Calculated properties

| Formula | Symmetry | System | Theory | Remark | Result |
|---|---|---|---|---|---|
| ordered Cd$_{0.5}$Zn$_{0.5}$S (010) surface | Cm | d$_{slab}$ = 9.8 Å | HSE06 | - | IP 6.61 eV |
| ScCuSSe (100) surface | C2/m | d$_{slab}$ = 18.6 Å | HISS | - | calculated E$_{g}$ (direct) 2.153 eV |
| U2BiN2 | I4/mmm | (101) surface, 11.0 Å film | PBEsol | - | calculated energy band gap 0.00 eV |
| Ga3PAsSb | Pm | Sn substituting for Ga (site 6 of 6), 1 in 12 | PET-OMAD-S (machine-learned potential) | - | ΔE$_{sub}$ 0.76 eV |
| K2TlInO4 | P2/m | neutral In-on-Tl antisite, 32-atom cell | DD-r²SCANH | - | calculated largest energy gap near the Fermi level 3.665 eV; calculated HOMO-LUMO energy gap ΔE$_{HL}$ 3.665 eV |
| La$_{3}$NiAl$_{5}$ | P31m | neutral Ni antisite on the Al site (Ni$_{Al}$) (9-fold site), simulation box of 27 atoms | PBEsol | - | near-Fermi-level density of states (DOS, window half-width ≈ 0.4 eV) 0.661 states/eV per atom |
| chalcopyrite-type zinc tin antimonide | - | Ta replacing Zn (Ta$_{Zn}$), 1/8 substitution | HSE06 | - | calculated HOMO-LUMO energy gap ΔE$_{HL}$ 0.000 eV; maximum local spin moment 0.660 Bohr magnetons |
| Sr$_{4}$AuGa | P4/mmm | - | r2SCAN | - | lattice parameter a 3.892 Å; lattice parameter c 14.61 Å; D$_{calc}$ 4.630 g/cm³; mean nearest-neighbor separation 3.316 Å; minimum nearest-neighbour distance 3.293 Å |
| perovskite YRuO$_{3}$ (001) surface | - | d$_{slab}$ = 7.7 Å | HSE06 | - | IP 4.81 eV |
| MgSc$_{2}$Hf | R$\bar{3}$m | - | LDA | doubtful: it includes the strain energy of another functional's geometry | formation energy from the elements 0.04 eV per atom |
| ordered In$_{0.5}$Ga$_{0.5}$As$_{0.5}$Sb$_{0.5}$ | P222$_{1}$ | - | r²SCAN+rVV10+SOC | doubtful: it includes the strain energy of another functional's geometry | formation energy from the elements -0.25 eV per atom |
| Ni$_{2}$AuSe$_{3}$ | P$\bar{3}$m1 | Ag replacing Au (Ag$_{Au}$), 1/6 substitution | HSE06 | - | near-Fermi-level density of states (DOS, window half-width ≈ 0.4 eV) 0.160 states/eV per atom |
| NiAs-type MgSe | P63/mmc | - | optB88-vdW | - | volume per atom 21.4 A^3/atom |
| Zr$_{2}$AuZn (110) surface | P4/mmm | d$_{slab}$ = 6.6 Å | r2SCAN | - | near-Fermi-level density of states (DOS, window half-width ≈ 0.2 eV) 1.052 states/eV per atom |
| HfTi2SnS8 | P2/m | neutral O interstitial, 24-atom cell, from the pure elements | HSE06+D3(BJ) | doubtful: it includes the strain energy of another functional's geometry | E$_{f}$ -0.92 eV |
| Mo$_{7}$WCr | Fmm2 | - | PBEsol | - | volume per atom 14.9 A^3/atom |
| RuFe$_{2}$Al$_{3}$ | P4/mmm | neutral Ru antisite on the Al site (Ru$_{Al}$) (8-fold site), simulation box of 24 atoms | r2SCAN | - | average outward relaxation of the first-neighbor shell around the defect 0.031 Å; largest host-atom relaxation distance 0.032 Å |
| Ti$_{3}$Mo$_{5}$ (010) surface | C2/m | d$_{slab}$ = 9.0 Å | r2SCAN | - | near-Fermi-level density of states (DOS, window half-width ≈ 0.2 eV) 1.037 states/eV per atom |
| AgCu4Sn | F-43m | neutral Ag-on-Cu antisite, 24-atom cell | MS-PBEl | - | near-Fermi-level density of states (DOS, window half-width ≈ 0.4 eV) 0.361 states/eV per atom |
| ordered TaNiGe$_{0.5}$Si$_{0.5}$ | Pmc2$_{1}$ | Al replacing Si (Al$_{Si}$), 1/4 substitution | HSE06 | doubtful: it includes the strain energy of another functional's geometry | ΔE$_{sub}$ 1.18 eV |
| ZrFe$_{3}$Ge$_{2}$ | P6$_{3}$/mmc | neutral vacant Fe site (Vac$_{Fe}$) (14-fold site), simulation box of 36 atoms | PBEsol | doubtful | total spin magnetic moment of the cell 22.27 Bohr magnetons |
| MgHgSe2 | I-42d | (110) surface, 8.5 Å film | SevenNet-0 (machine-learned potential) | - | surface energy σ 0.26 J m-2 |
| ordered In$_{0.75}$Ga$_{0.25}$P$_{0.5}$Sb$_{0.5}$ (11$\bar{2}$0) surface | R3m | d$_{slab}$ = 8.6 Å | LDA | - | EA 4.08 eV |
| Pt2Ag5 | C2/m | (100) surface, 8.9 Å film | r²SCAN+rVV10 | doubtful | near-Fermi-level density of states (DOS, window half-width ≈ 0.2 eV) 0.275 states/eV per atom |
| Mn$_{2}$FeGa | P4/mmm | neutral interstitial H (H$_{i}$), 32-atom cell, chemical potentials of the pure elements | SevenNet-l3i5 (machine-learned potential) | - | E$_{f}$ -0.86 eV |
| ordered CdSe$_{0.5}$Te$_{0.5}$ | P3m1 | Mg replacing Cd (Mg$_{Cd}$) (next to 1 Se and 3 Te), 1/16 substitution | HSE06 | - | calculated largest energy gap near the Fermi level 1.123 eV; calculated HOMO-LUMO energy gap ΔE$_{HL}$ 1.123 eV |
| VIrRh$_{2}$ | P4/mmm | - | r2SCAN | - | lattice parameter a 3.769 Å; lattice parameter c 3.817 Å |
| Sr3MgV2O9 | P-3m1 | Si substituting for V, 1 in 6 | HSE06 | doubtful: it includes the strain energy of another functional's geometry | ΔE$_{sub}$ 1.71 eV |
| Nb2In5 | P4/mbm | (100) surface, 15.0 Å film | OFR2 | doubtful: it includes the strain energy of another functional's geometry | surface energy σ 1.40 J m-2 |
| Mn$_{2}$Bi$_{3}$ | - | (0001)-cut slab, ≈9-Å-thick layer | HSE03 | - | near-Fermi-level density of states (DOS, window half-width ≈ 0.2 eV) 0.495 states/eV per atom; spin polarization around the Fermi energy 0.54 %; maximum local spin moment 4.422 Bohr magnetons |
| Bi5As3Se12 | Pm | - | LDA | doubtful: it includes the strain energy of another functional's geometry | formation energy from the elements -0.15 eV per atom |
| KZnInCl6 | C2 | - | r2SCAN | - | volume per atom 27.8 A^3/atom |